Calculated properties

crystal; space group; case; method; computed band gap [eV]
CuSO4; P-42c; (101) surface, 7.9 Å film; DFT (r2SCAN); 1.24